Relaxed structures from a DFT study of interstitial O near the interface of amorphous HfO2 on amorphous In2O3

They can include metastable forms and reference structures, such as a clean host or a free molecule. Learned potentials proposed many of the starting structures, and made any amorphous part.

A periodic cell (Hf40In52O159), relaxed in r2SCAN:
251
Lattice="11 0 0 0 11 0 0 0 26.2338" pbc="T T T"
O 10.889 9.499 0.008
Hf 7.722 8.141 0.223
Hf 5.543 5.518 0.32
O 9.531 7.173 0.288
O 5.838 9.484 0.257
O 10.98 4.577 0.389
O 3.858 6.483 0.533
O 1.057 0.854 0.562
In 1.785 5.707 0.606
In 9.839 0.236 0.654
O 7.734 0.867 0.75
O 2.71 3.694 0.991
O 2.788 9.7 1.11
In 5.723 0.363 1.387
In 0.748 2.92 1.4
In 4.311 8.318 1.429
O 3.774 1.293 1.59
O 6.461 7.216 1.637
O 8.651 9.35 1.677
O 9.885 2.006 1.898
In 10.707 8.34 1.904
In 7.912 2.898 2.039
O 5.563 4.631 2.094
O 1.5 7.278 2.081
In 2.107 0.173 2.443
O 6.09 2.039 2.634
In 4.177 3.094 2.689
O 0.985 4.78 2.875
O 8.243 4.782 2.955
O 0.174 10.212 3.039
O 5.592 10.188 3.218
O 1.349 1.978 3.28
In 7.455 9.21 3.335
In 6.485 5.953 3.448
O 4.229 7.528 3.408
In 10.123 5.362 3.602
In 2.336 6.474 3.793
O 10.039 7.488 3.766
In 10.261 1.483 3.924
O 8.22 2.06 4.108
O 3.484 4.537 4.16
O 7.15 7.594 4.488
O 2.64 10.586 4.489
In 6.303 0.981 4.574
O 4.321 2.021 4.644
In 1.565 3.632 4.638
O 10.42 3.463 4.79
In 4.188 9.073 4.857
O 7.851 10.475 4.933
In 0.74 9.611 5.013
O 2.191 8.082 5.284
O 6.382 5.019 5.414
O 1.259 5.616 5.544
In 8.251 3.599 5.562
O 9.179 5.508 5.638
O 10.67 0.491 5.679
In 8.926 7.536 5.663
In 4.758 3.732 5.821
In 3.161 0.891 6.128
O 6.646 2.387 6.247
O 5.046 10.695 6.166
O 1.797 2.576 6.415
O 10.315 8.934 6.466
O 4.562 7.924 6.639
In 8.933 10.592 6.664
In 10.731 4.936 6.95
In 2.579 6.758 6.992
O 4.128 5.213 7.229
In 5.962 6.354 7.165
O 7.521 7.902 7.176
O 9.578 3.138 7.434
In 0.29 1.624 7.516
O 4.163 2.355 7.474
O 1.842 10.927 7.59
In 5.955 1.397 7.925
In 5.658 9.354 7.884
O 1.517 5.024 8.106
O 7.351 10.781 8.101
O 10.025 6.45 8.236
O 10.065 0.162 8.373
In 0.325 9.318 8.524
In 2.936 3.641 8.559
O 7.227 5.158 8.599
O 1.636 7.715 8.574
O 4.664 10.973 9.043
In 8.234 7.184 9.053
O 5.867 7.682 9.121
O 1.452 2.201 9.346
In 8.652 3.539 9.369
In 2.623 0.396 9.597
O 6.58 2.407 9.649
O 9.514 8.896 9.641
In 0.621 6.066 9.66
O 10.402 4.382 10.031
In 8.598 10.849 9.99
O 4.002 4.265 10.179
In 6.001 4.513 10.219
O 1.252 10.049 10.349
O 9.279 1.849 10.638
In 5.529 0.854 10.931
O 6.595 10.026 10.92
In 0.326 2.872 11.106
O 7.91 7.291 11.106
In 5.587 8.066 11.184
O 3.558 1.286 11.291
O 3.482 7.468 11.295
O 7.777 4.332 11.367
O 0.354 7.142 11.388
O 1.623 4.742 11.55
O 5.653 5.959 11.718
In 1.857 8.618 11.71
In 9.614 8.288 11.777
In 3.596 5.436 11.985
O 9.028 10.316 12.025
O 6.722 1.219 12.547
In 8.258 2.648 12.465
O 0.93 1.581 12.765
In 7.522 6.052 12.783
O 10.227 3.675 12.9
In 0.138 5.531 12.904
In 3.02 2.261 13.074
O 4.473 3.717 13.144
O 2.868 9.778 13.142
O 6.311 8.327 13.222
O 0.188 9.002 13.241
O 4.285 9.41 13.212
In 7.184 10.25 13.19
O 9.436 6.827 13.414
In 10.435 10.938 13.407
O 9.261 1.575 14.025
O 3.896 6.15 14.103
O 1.652 3.896 14.232
O 7.227 3.522 14.252
Hf 0.146 2.652 14.592
O 8.867 9.409 14.64
O 3.657 1.133 14.71
O 6.539 6.078 14.65
O 0.744 6.386 14.729
Hf 4.787 8.036 14.722
Hf 5.408 4.283 14.848
In 2.276 10.546 14.983
Hf 10.474 8.033 15.09
O 6.922 0.323 15.155
O 0.473 0.55 15.176
Hf 2.443 5.521 15.491
Hf 7.975 2.179 15.634
O 1.296 8.788 15.624
O 9.718 3.607 15.672
O 6.364 8.465 15.876
O 3.627 3.894 15.955
O 3.957 9.699 15.973
Hf 4.995 0.62 16.194
O 9.204 6.481 16.25
O 5.934 2.569 16.297
O 3.454 7.16 16.336
Hf 8.124 10.027 16.482
O 9.167 0.793 16.611
O 0.943 2.449 16.614
Hf 7.197 6.793 16.552
O 5.757 5.305 16.791
O 10.081 9.266 16.875
Hf 9.436 4.704 17.302
Hf 2.327 8.48 17.341
Hf 0.127 0.782 17.41
O 1.774 5.066 17.367
O 8.092 3.195 17.5
O 6.294 10.695 17.503
O 3.718 1.132 17.642
Hf 2.613 3.134 17.645
O 7.891 8.332 17.821
O 1.59 10.417 17.761
Hf 6.299 3.934 18.06
O 0.718 7.472 18.107
O 7.715 5.573 18.307
O 4.442 3.401 18.573
O 10.656 4.44 18.797
Hf 9.97 8.59 18.825
O 8.544 10.352 18.818
O 1.53 1.644 18.962
O 10.107 1.565 19.044
Hf 6.626 9.643 19.132
O 3.184 9.024 19.162
Hf 2.967 0.129 19.353
Hf 1.254 5.816 19.362
O 5.867 7.804 19.357
O 2.169 3.878 19.631
O 3.188 6.262 19.586
O 9.093 7.18 19.93
O 4.99 10.649 19.94
Hf 0.277 2.914 20.14
O 6.158 4.448 20.124
Hf 7.174 6.386 20.248
O 10.567 9.896 20.233
Hf 8.98 0.58 20.426
Hf 4.125 3.634 20.538
Hf 4.059 7.678 20.507
O 7.234 1.776 20.586
O 0.536 7.411 20.627
O 3.713 1.667 20.777
O 7.235 10.218 21.057
O 0.328 4.895 21.186
O 1.975 10.722 21.212
O 8.468 5.107 21.307
O 9.618 2.464 21.351
Hf 5.66 0.741 21.543
O 5.502 6.662 21.527
Hf 0.887 9.078 21.73
Hf 7.479 3.463 21.838
Hf 9.941 6.507 21.841
O 1.131 2.445 21.99
O 3.233 4.7 21.983
O 7.827 7.57 22.006
O 2.815 8.042 22.05
O 5.405 2.816 22.166
O 9.364 0.095 22.372
O 10.041 8.504 22.636
O 4.287 10.906 22.737
Hf 2.506 1.04 22.817
Hf 8.078 9.537 22.887
Hf 1.354 4.426 23.021
O 6.487 4.768 23.195
O 0.679 6.442 23.201
Hf 10.262 1.756 23.292
Hf 6.517 6.789 23.398
O 6.815 0.3 23.509
O 8.245 2.757 23.521
Hf 4.469 4.381 23.622
O 6.184 8.817 23.645
O 0.848 0.57 23.824
O 3.019 2.806 23.813
O 1.179 9.015 23.824
O 9.236 6.265 23.904
O 10.787 3.627 23.998
O 4.599 6.416 24.009
Hf 2.646 7.291 24.022
O 2.527 5.213 24.501
Hf 5.05 10.288 24.547
Hf 10.488 7.859 24.694
O 8.597 8.997 24.802
O 3.163 0.424 24.87
O 3.54 8.905 24.919
O 9.386 1.088 25.023
Hf 7.459 1.743 25.105
In 9.405 4.705 25.297
O 6.92 6.538 25.435
O 4.988 3.886 25.524
Hf 1.792 10.093 25.548
O 5.503 1.129 25.573
O 1.284 7.348 25.607
In 3.549 2.247 25.876
O 7.859 3.562 26.169

A periodic cell (Hf40In52O159), relaxed in r2SCAN:
251
Lattice="11 0 0 0 11 0 0 0 26.2338" pbc="T T T"
O 10.884 9.499 0.008
Hf 7.72 8.143 0.218
Hf 5.563 5.503 0.326
O 9.528 7.165 0.276
O 5.837 9.48 0.259
O 10.987 4.578 0.394
O 3.876 6.47 0.529
In 9.838 0.239 0.649
O 1.058 0.85 0.567
In 1.799 5.704 0.579
O 7.733 0.873 0.752
O 2.715 3.69 0.992
O 2.788 9.691 1.111
In 5.725 0.356 1.392
In 0.753 2.921 1.409
In 4.312 8.308 1.421
O 3.776 1.287 1.594
O 6.477 7.204 1.638
O 8.655 9.344 1.674
O 9.89 2.003 1.902
In 10.714 8.33 1.897
In 7.916 2.889 2.042
O 5.574 4.619 2.1
O 1.504 7.258 2.073
In 2.111 0.164 2.446
O 6.095 2.029 2.642
In 4.183 3.084 2.694
O 0.993 4.762 2.884
O 8.253 4.769 2.964
O 0.183 10.197 3.042
O 5.602 10.18 3.224
O 1.354 1.966 3.286
In 7.465 9.199 3.334
O 4.236 7.518 3.4
In 6.495 5.944 3.45
In 10.134 5.349 3.607
In 2.345 6.458 3.786
O 10.045 7.476 3.76
In 10.267 1.469 3.928
O 8.227 2.047 4.111
O 3.493 4.523 4.165
O 7.157 7.585 4.491
O 2.65 10.573 4.493
In 6.315 0.966 4.579
O 4.329 2.006 4.65
In 1.574 3.618 4.646
O 10.428 3.448 4.798
In 4.201 9.059 4.854
O 7.868 10.46 4.934
In 0.753 9.595 5.012
O 2.205 8.066 5.279
O 6.395 5.005 5.414
O 1.268 5.604 5.544
In 8.261 3.588 5.563
O 9.191 5.497 5.644
O 10.684 0.477 5.683
In 8.94 7.527 5.657
In 4.774 3.715 5.823
In 3.173 0.874 6.132
O 5.058 10.678 6.17
O 6.658 2.374 6.252
O 1.81 2.562 6.424
O 10.333 8.916 6.467
O 4.577 7.907 6.636
In 8.951 10.572 6.667
In 10.744 4.922 6.955
In 2.594 6.745 6.988
O 4.143 5.195 7.229
In 5.978 6.336 7.165
O 7.541 7.888 7.175
O 9.592 3.119 7.434
In 0.3 1.608 7.521
O 4.177 2.334 7.479
O 1.853 10.908 7.6
In 5.969 1.377 7.929
In 5.675 9.333 7.884
O 1.536 5.018 8.104
O 7.366 10.761 8.098
O 10.054 6.444 8.236
O 10.082 0.141 8.38
In 0.349 9.304 8.535
In 2.947 3.628 8.551
O 7.247 5.133 8.589
O 1.665 7.707 8.58
In 8.261 7.162 9.044
O 4.676 10.951 9.044
O 5.886 7.65 9.111
O 1.469 2.186 9.351
In 8.672 3.517 9.365
In 2.638 0.384 9.594
O 9.541 8.878 9.647
O 6.59 2.372 9.659
In 0.646 6.057 9.663
O 10.427 4.367 10.009
In 8.603 10.824 9.993
O 4.017 4.236 10.176
In 6.019 4.477 10.207
O 1.288 10.031 10.384
O 9.301 1.824 10.634
In 5.529 0.801 10.939
O 6.622 9.988 10.898
In 0.334 2.868 11.103
O 7.945 7.264 11.098
In 5.649 8.025 11.178
O 3.553 1.2 11.334
O 7.807 4.299 11.341
O 3.534 7.469 11.337
O 0.396 7.132 11.394
O 1.651 4.73 11.548
O 5.69 5.918 11.713
In 1.889 8.603 11.738
In 9.648 8.272 11.777
In 3.628 5.422 11.979
O 9.041 10.293 12.033
In 8.258 2.611 12.448
O 6.744 1.163 12.532
O 0.936 1.578 12.762
In 7.579 6.008 12.762
O 10.23 3.675 12.886
In 0.177 5.518 12.917
In 3.01 2.273 13.07
O 4.47 3.705 13.125
O 6.326 8.294 13.221
O 0.204 9.015 13.246
O 4.312 9.505 13.229
In 7.212 10.211 13.21
O 9.477 6.822 13.408
In 10.47 10.958 13.368
O 2.882 9.305 13.489
O 9.267 1.57 14.021
O 3.998 6.11 14.137
O 7.192 3.458 14.196
O 1.633 3.909 14.229
Hf 0.124 2.664 14.601
O 3.633 1.112 14.684
O 6.712 5.979 14.653
O 0.788 6.421 14.712
Hf 4.699 8.102 14.683
O 8.842 9.373 14.674
Hf 5.411 4.303 14.826
In 2.247 10.574 15.05
Hf 10.468 8.033 15.105
O 6.914 0.334 15.156
O 0.446 0.566 15.174
Hf 2.459 5.531 15.499
Hf 7.956 2.203 15.622
O 9.695 3.644 15.651
O 1.242 8.82 15.675
O 3.616 3.884 15.942
O 6.259 8.434 15.867
O 3.936 9.749 16.038
Hf 4.982 0.633 16.195
O 5.922 2.597 16.288
O 9.247 6.534 16.273
O 3.398 7.204 16.299
Hf 7.183 6.812 16.505
Hf 8.122 10.07 16.493
O 9.145 0.835 16.619
O 0.91 2.455 16.621
O 5.715 5.351 16.765
O 10.092 9.377 16.916
Hf 9.426 4.736 17.293
Hf 0.096 0.774 17.42
O 1.768 5.081 17.36
Hf 2.305 8.499 17.36
O 8.069 3.235 17.48
O 6.283 10.717 17.498
O 3.708 1.172 17.639
Hf 2.596 3.139 17.638
O 7.881 8.367 17.782
O 1.609 10.45 17.752
Hf 6.271 3.976 18.031
O 0.692 7.489 18.119
O 7.691 5.607 18.278
O 4.421 3.441 18.565
O 10.64 4.456 18.791
Hf 9.95 8.611 18.819
O 8.516 10.375 18.832
O 10.088 1.576 19.049
O 1.511 1.654 18.967
Hf 6.606 9.662 19.129
O 3.161 9.041 19.184
Hf 2.955 0.151 19.353
Hf 1.236 5.829 19.363
O 5.858 7.823 19.356
O 2.151 3.891 19.628
O 3.173 6.276 19.575
O 9.076 7.193 19.921
O 4.98 10.678 19.927
Hf 0.262 2.927 20.138
O 6.152 4.462 20.108
Hf 7.164 6.397 20.234
O 10.56 9.907 20.224
Hf 8.96 0.599 20.434
Hf 4.112 3.656 20.53
Hf 4.048 7.685 20.505
O 7.222 1.79 20.593
O 0.527 7.415 20.638
O 3.702 1.688 20.773
O 7.211 10.231 21.063
O 0.312 4.905 21.186
O 1.964 10.741 21.212
O 8.454 5.123 21.3
O 9.604 2.481 21.354
Hf 5.643 0.759 21.538
O 5.494 6.666 21.517
Hf 0.878 9.091 21.724
Hf 7.468 3.479 21.837
Hf 9.927 6.521 21.838
O 1.117 2.458 21.992
O 3.217 4.712 21.983
O 7.816 7.584 22.003
O 2.807 8.055 22.046
O 5.392 2.836 22.16
O 9.353 0.106 22.373
O 10.033 8.517 22.632
O 4.278 10.921 22.737
Hf 2.491 1.052 22.82
Hf 8.066 9.548 22.886
Hf 1.34 4.437 23.021
O 6.478 4.778 23.197
O 0.671 6.452 23.205
Hf 10.251 1.772 23.293
Hf 6.504 6.798 23.389
O 6.806 0.31 23.518
O 8.229 2.764 23.52
Hf 4.459 4.389 23.619
O 6.175 8.826 23.645
O 0.835 0.585 23.827
O 3.011 2.815 23.815
O 1.173 9.029 23.818
O 9.23 6.275 23.899
O 10.773 3.642 24.001
O 4.584 6.426 23.987
Hf 2.64 7.303 24.012
O 2.516 5.222 24.507
Hf 5.045 10.298 24.544
Hf 10.485 7.867 24.685
O 8.594 9.004 24.8
O 3.155 0.428 24.871
O 3.537 8.91 24.916
O 9.378 1.103 25.026
Hf 7.451 1.755 25.107
In 9.403 4.729 25.313
O 6.911 6.546 25.427
O 4.987 3.887 25.518
O 5.498 1.131 25.582
O 1.286 7.366 25.605
Hf 1.79 10.091 25.551
In 3.548 2.247 25.877
O 7.85 3.58 26.176

A periodic cell (Hf40In52O159), relaxed in r2SCAN:
251
Lattice="11 0 0 0 11 0 0 0 26.2338" pbc="T T T"
O 10.882 9.491 0.009
Hf 7.717 8.14 0.204
O 5.847 9.478 0.238
Hf 5.553 5.497 0.317
O 9.523 7.148 0.26
O 10.988 4.577 0.415
O 3.875 6.475 0.536
In 9.838 0.236 0.634
O 1.067 0.836 0.569
In 1.807 5.697 0.572
O 7.735 0.868 0.743
O 2.717 3.686 0.994
O 2.785 9.671 1.125
In 5.731 0.357 1.384
In 0.762 2.91 1.411
In 4.344 8.314 1.429
O 3.781 1.283 1.595
O 6.476 7.209 1.634
O 8.662 9.337 1.66
O 9.898 1.992 1.891
In 10.712 8.339 1.9
In 7.926 2.888 2.047
O 5.582 4.613 2.093
O 1.486 7.238 2.082
In 2.122 0.16 2.458
O 6.108 2.019 2.642
In 4.194 3.076 2.704
O 1.022 4.779 2.908
O 8.265 4.77 2.977
O 0.196 10.194 3.064
O 5.591 10.15 3.178
O 1.365 1.972 3.284
In 7.46 9.201 3.315
In 6.501 5.946 3.439
O 4.245 7.505 3.398
In 10.15 5.346 3.612
O 10.029 7.464 3.736
In 2.365 6.451 3.796
In 10.276 1.447 3.919
O 8.247 2.053 4.104
O 3.503 4.528 4.17
O 7.147 7.594 4.485
O 2.663 10.596 4.512
In 6.336 0.98 4.595
O 4.356 2.03 4.655
In 1.587 3.609 4.672
O 10.439 3.443 4.755
In 4.217 9.07 4.832
O 7.903 10.467 4.895
In 0.791 9.617 5.047
O 2.225 8.061 5.271
O 6.443 5.031 5.405
In 8.315 3.607 5.558
O 1.305 5.593 5.588
In 8.943 7.546 5.617
O 10.698 0.481 5.692
O 9.259 5.521 5.691
In 4.81 3.756 5.821
O 5.094 10.678 6.088
In 3.243 0.88 6.174
O 6.71 2.403 6.242
O 1.843 2.546 6.442
O 10.353 8.904 6.471
O 4.605 7.964 6.635
In 8.958 10.564 6.656
In 10.804 4.991 7.031
In 2.662 6.758 6.994
In 6.025 6.409 7.126
O 4.21 5.255 7.223
O 7.597 7.953 7.165
O 4.242 2.407 7.445
O 9.686 3.171 7.44
In 0.337 1.587 7.534
O 1.893 10.877 7.626
In 5.697 9.432 7.858
In 6.06 1.517 8.003
O 7.397 10.827 8.065
O 1.613 5.032 8.164
O 10.089 0.143 8.377
O 10.103 6.436 8.41
O 1.675 7.734 8.547
In 2.951 3.551 8.585
O 7.306 5.281 8.585
In 0.327 9.304 8.558
O 4.744 0.113 8.924
In 8.225 7.247 9.091
O 5.916 7.736 9.088
In 8.731 3.576 9.339
O 1.472 2.13 9.359
O 6.834 2.597 9.551
In 2.635 0.213 9.672
O 9.519 8.892 9.65
In 0.829 6.096 9.758
O 10.477 4.43 10.035
In 8.618 10.86 9.991
In 6.066 4.543 10.148
O 4.076 4.225 10.151
O 1.09 10.03 10.467
O 9.35 1.838 10.665
O 6.76 9.951 10.797
O 3.87 9.726 10.987
In 5.268 0.37 11.056
In 0.337 2.839 11.084
In 5.404 8.093 11.099
O 3.522 1.446 11.231
O 3.379 7.184 11.151
O 7.917 7.378 11.181
O 7.83 4.343 11.361
O 1.659 4.68 11.525
O 0.497 7.177 11.468
O 5.69 5.984 11.695
In 9.739 8.296 11.764
In 2.083 8.693 11.775
In 3.66 5.309 11.982
O 9.038 10.286 12.053
O 6.672 1.065 12.411
In 8.199 2.577 12.395
O 0.938 1.572 12.736
In 7.625 5.986 12.72
O 10.237 3.675 12.872
In 0.191 5.519 12.912
In 2.987 2.268 13.1
O 4.47 3.681 13.121
O 5.798 8.631 13.168
In 7.237 10.154 13.243
In 10.51 0.01 13.277
O 0.204 9.062 13.325
O 9.501 6.825 13.387
O 3.058 8.903 13.62
O 9.238 1.558 13.979
O 7.142 3.382 14.145
O 1.633 3.866 14.209
O 4 6.035 14.183
O 3.655 0.933 14.546
Hf 0.095 2.646 14.592
O 6.744 5.958 14.589
O 0.763 6.382 14.739
Hf 4.519 8.043 14.729
O 8.704 9.243 14.682
Hf 5.401 4.29 14.826
In 2.22 10.365 14.808
O 6.884 0.325 15.125
O 0.505 0.54 15.129
Hf 10.438 8.015 15.1
Hf 2.423 5.487 15.523
Hf 7.928 2.174 15.61
O 9.653 3.625 15.632
O 1.186 8.793 15.75
O 6.185 8.396 15.842
O 3.587 3.826 15.929
O 3.848 9.728 16.091
Hf 4.909 0.587 16.181
O 5.894 2.576 16.272
O 9.23 6.511 16.266
O 3.334 7.152 16.346
Hf 7.161 6.813 16.456
Hf 8.071 10.044 16.478
O 9.136 0.804 16.572
O 0.867 2.454 16.606
O 5.704 5.336 16.717
O 10.035 9.349 16.884
Hf 9.396 4.718 17.286
Hf 0.088 0.752 17.385
O 1.737 5.044 17.37
Hf 2.277 8.505 17.399
O 8.039 3.21 17.472
O 6.239 10.695 17.463
O 3.646 1.155 17.605
Hf 2.562 3.11 17.65
O 7.835 8.348 17.77
O 1.512 10.399 17.881
Hf 6.243 3.961 18.011
O 7.657 5.594 18.25
O 0.661 7.476 18.152
O 4.395 3.424 18.558
O 10.607 4.439 18.792
Hf 9.912 8.604 18.798
O 8.475 10.368 18.809
O 1.498 1.663 18.948
O 10.083 1.539 19.031
Hf 6.565 9.663 19.119
O 3.174 9.031 19.216
Hf 2.92 0.142 19.371
Hf 1.204 5.815 19.378
O 5.837 7.826 19.381
O 2.127 3.881 19.641
O 3.148 6.256 19.574
O 9.076 7.164 19.898
O 4.966 10.724 19.896
Hf 0.238 2.912 20.131
O 6.135 4.45 20.084
Hf 7.154 6.384 20.21
O 10.498 9.872 20.241
Hf 8.943 0.579 20.42
Hf 4.088 3.656 20.526
Hf 4.031 7.649 20.521
O 7.207 1.78 20.586
O 0.528 7.391 20.674
O 3.663 1.69 20.785
O 7.184 10.222 21.053
O 0.286 4.891 21.193
O 1.928 10.737 21.208
O 9.584 2.466 21.335
O 8.429 5.116 21.296
Hf 5.624 0.761 21.531
O 5.49 6.626 21.516
Hf 0.852 9.081 21.729
Hf 7.451 3.467 21.829
Hf 9.907 6.512 21.841
O 1.09 2.45 21.995
O 3.198 4.71 21.986
O 7.808 7.58 21.982
O 5.374 2.833 22.147
O 2.798 8.043 22.058
O 9.333 0.101 22.367
O 10.02 8.506 22.638
O 4.26 10.907 22.725
Hf 2.476 1.047 22.821
Hf 8.049 9.54 22.876
Hf 1.321 4.428 23.028
O 6.47 4.756 23.207
O 0.641 6.434 23.231
Hf 10.237 1.765 23.282
Hf 6.513 6.777 23.379
O 6.789 0.298 23.511
O 8.217 2.744 23.503
Hf 4.448 4.383 23.617
O 6.168 8.807 23.635
O 0.821 0.577 23.825
O 2.995 2.808 23.816
O 1.165 9.02 23.82
O 9.194 6.268 23.891
O 10.755 3.635 24.011
O 4.585 6.415 23.99
Hf 2.64 7.297 24.018
O 2.507 5.216 24.512
Hf 5.043 10.291 24.533
Hf 10.479 7.858 24.683
O 8.589 9.002 24.792
O 3.15 0.417 24.869
O 3.535 8.903 24.917
O 9.37 1.097 25.017
Hf 7.446 1.755 25.104
In 9.404 4.743 25.33
O 6.903 6.54 25.425
O 4.977 3.879 25.516
O 5.493 1.127 25.575
O 1.287 7.368 25.612
Hf 1.792 10.076 25.559
In 3.543 2.236 25.878
O 7.854 3.575 26.176

A periodic cell (Hf40In52O159, charge +1, net moment 1 μB), relaxed in r2SCAN:
251
Lattice="11 0 0 0 11 0 0 0 26.2338" pbc="T T T"
O 10.889 9.494 0.006
Hf 7.723 8.14 0.223
Hf 5.547 5.506 0.323
O 9.531 7.168 0.287
O 5.841 9.478 0.256
O 10.988 4.576 0.39
O 3.865 6.478 0.533
O 1.061 0.844 0.562
In 1.789 5.709 0.612
In 9.841 0.233 0.65
O 7.734 0.871 0.75
O 2.716 3.693 0.989
O 2.793 9.689 1.111
In 5.725 0.356 1.388
In 0.755 2.915 1.397
In 4.318 8.311 1.436
O 3.777 1.286 1.586
O 6.473 7.211 1.647
O 8.651 9.348 1.677
O 9.895 2.004 1.89
In 10.704 8.338 1.904
In 7.917 2.877 2.038
O 5.563 4.623 2.096
O 1.497 7.276 2.091
In 2.114 0.164 2.443
O 6.088 2.032 2.64
In 4.176 3.084 2.69
O 0.986 4.777 2.877
O 8.231 4.737 3.023
O 0.173 10.211 3.041
O 5.593 10.172 3.216
O 1.357 1.971 3.279
In 7.456 9.184 3.334
O 4.231 7.513 3.415
In 6.471 5.947 3.454
In 10.125 5.364 3.605
In 2.338 6.464 3.799
O 10.023 7.49 3.77
In 10.276 1.464 3.915
O 8.232 2.009 4.097
O 3.483 4.525 4.164
O 7.137 7.582 4.506
O 2.641 10.567 4.489
In 6.304 0.958 4.565
O 4.316 2.003 4.643
In 1.563 3.625 4.638
O 10.418 3.453 4.785
In 4.192 9.059 4.864
O 7.838 10.439 4.944
In 0.739 9.593 5.007
O 2.193 8.07 5.301
O 6.37 5.009 5.415
In 8.244 3.594 5.5
O 1.252 5.609 5.546
O 9.172 5.501 5.642
O 10.68 0.477 5.679
In 8.915 7.529 5.678
In 4.755 3.713 5.817
In 3.156 0.879 6.12
O 6.649 2.382 6.226
O 5.047 10.685 6.175
O 1.799 2.571 6.42
O 10.316 8.921 6.474
O 4.56 7.909 6.655
In 8.938 10.593 6.653
In 10.719 4.915 6.941
In 2.57 6.75 7.005
In 5.961 6.333 7.147
O 4.122 5.197 7.233
O 7.507 7.887 7.199
O 9.581 3.109 7.421
In 0.292 1.608 7.514
O 4.164 2.337 7.478
O 1.847 10.914 7.596
In 5.957 1.37 7.892
In 5.673 9.332 7.883
O 1.507 5.022 8.102
O 7.358 10.767 8.097
O 10.01 6.447 8.228
O 10.07 0.135 8.376
In 2.938 3.643 8.541
In 0.311 9.3 8.515
O 7.222 5.16 8.602
O 1.65 7.712 8.626
O 4.679 10.952 9.047
In 8.22 7.162 9.076
O 5.857 7.673 9.154
O 1.466 2.197 9.344
In 8.64 3.497 9.33
In 2.637 0.393 9.58
O 6.579 2.401 9.617
In 0.588 6.046 9.647
O 9.505 8.861 9.673
O 10.379 4.361 10.008
In 8.602 10.819 9.985
O 3.99 4.278 10.178
In 5.988 4.511 10.203
O 1.226 10.077 10.351
O 9.286 1.817 10.626
In 5.557 0.85 10.897
O 6.649 10.033 10.927
In 0.334 2.883 11.081
O 7.862 7.27 11.169
In 5.667 8.039 11.209
O 3.579 1.228 11.305
O 7.779 4.288 11.321
O 0.315 7.117 11.375
O 1.627 4.748 11.543
O 3.492 7.509 11.497
In 1.787 8.598 11.641
O 5.663 5.934 11.758
In 9.578 8.261 11.811
In 3.601 5.414 12.009
O 9.051 10.311 12.053
In 8.277 2.617 12.43
O 6.696 1.248 12.552
O 0.95 1.601 12.735
In 7.588 5.876 12.794
O 10.227 3.669 12.879
In 0.16 5.515 12.913
In 3.037 2.231 13.068
O 4.462 3.704 13.139
O 0.186 8.98 13.221
O 3.89 9.383 13.174
O 2.683 9.976 13.185
In 7.236 10.312 13.219
O 6.075 8.564 13.269
In 10.554 10.979 13.294
O 9.444 6.787 13.421
O 9.269 1.563 13.998
O 7.254 3.634 14.194
O 1.639 3.904 14.241
O 3.965 6.093 14.184
Hf 0.14 2.651 14.597
O 6.577 6.173 14.625
O 3.653 1.137 14.725
O 0.776 6.41 14.702
O 8.837 9.327 14.7
Hf 5.389 4.359 14.827
Hf 4.792 8.039 14.817
O 0.434 0.552 15.137
Hf 10.494 8.039 15.092
O 6.953 0.36 15.153
In 2.264 10.622 15.254
Hf 2.434 5.508 15.511
Hf 7.987 2.248 15.589
O 9.728 3.643 15.649
O 1.315 8.769 15.626
O 4.064 9.736 15.886
O 3.63 3.897 15.96
O 6.331 8.463 15.962
Hf 5.045 0.673 16.188
O 5.954 2.621 16.24
O 9.28 6.519 16.262
O 3.421 7.18 16.366
Hf 7.255 6.817 16.533
Hf 8.155 10.089 16.501
O 9.152 0.875 16.604
O 0.932 2.404 16.614
O 5.776 5.355 16.758
O 10.165 9.456 16.934
Hf 9.462 4.723 17.305
Hf 0.081 0.736 17.422
O 1.74 5.05 17.363
Hf 2.257 8.419 17.399
O 8.091 3.238 17.466
O 6.312 10.73 17.502
O 3.751 1.157 17.635
Hf 2.608 3.116 17.642
O 1.704 10.451 17.615
O 7.962 8.366 17.794
Hf 6.301 3.98 18.035
O 0.65 7.447 18.108
O 7.733 5.604 18.288
O 4.445 3.439 18.55
O 10.649 4.423 18.811
Hf 9.947 8.61 18.83
O 8.532 10.384 18.828
O 1.525 1.606 18.962
O 10.102 1.563 19.045
Hf 6.625 9.654 19.128
O 3.135 9.036 19.169
Hf 2.987 0.135 19.349
O 5.88 7.809 19.329
Hf 1.238 5.795 19.391
O 3.161 6.303 19.541
O 2.172 3.862 19.62
O 9.079 7.203 19.944
O 4.991 10.624 19.942
Hf 0.282 2.894 20.144
O 6.169 4.457 20.104
O 10.597 9.908 20.204
Hf 7.175 6.394 20.256
Hf 8.966 0.599 20.438
Hf 4.143 3.627 20.527
Hf 4.061 7.687 20.495
O 7.232 1.781 20.589
O 0.537 7.401 20.632
O 3.737 1.661 20.747
O 7.235 10.217 21.055
O 0.336 4.884 21.184
O 1.988 10.724 21.208
O 8.475 5.108 21.297
O 9.62 2.465 21.354
O 5.497 6.677 21.511
Hf 5.665 0.737 21.551
Hf 0.898 9.076 21.725
Hf 7.482 3.47 21.84
Hf 9.939 6.51 21.849
O 1.136 2.436 21.988
O 3.238 4.694 21.961
O 7.824 7.565 22.017
O 2.819 8.041 22.037
O 5.407 2.818 22.158
O 9.368 0.091 22.368
O 10.044 8.507 22.628
O 4.285 10.911 22.737
Hf 2.501 1.033 22.825
Hf 8.078 9.537 22.889
Hf 1.359 4.418 23.021
O 6.484 4.779 23.177
O 0.685 6.437 23.197
Hf 10.261 1.753 23.298
Hf 6.506 6.796 23.404
O 6.813 0.307 23.499
O 8.244 2.765 23.523
Hf 4.466 4.382 23.613
O 6.182 8.825 23.64
O 0.844 0.566 23.827
O 3.02 2.805 23.806
O 1.183 9.013 23.818
O 9.245 6.264 23.907
O 10.793 3.624 23.997
O 4.591 6.419 23.99
Hf 2.644 7.29 24.016
O 2.534 5.21 24.492
Hf 5.047 10.287 24.549
Hf 10.491 7.859 24.694
O 8.598 8.993 24.8
O 3.161 0.422 24.871
O 3.541 8.904 24.913
O 9.379 1.085 25.021
Hf 7.455 1.75 25.107
In 9.413 4.705 25.302
O 6.913 6.541 25.434
O 4.995 3.883 25.512
O 5.504 1.125 25.573
O 1.288 7.347 25.606
Hf 1.795 10.086 25.553
In 3.554 2.246 25.873
O 7.861 3.568 26.175
